First-principles data

HSE06 run on rhombohedral CdGa4Sb4S (space group No. 160), +2.4% uniaxial strain along [11-20], other dimensions held finished: calculated bandgap energy = 0.60 eV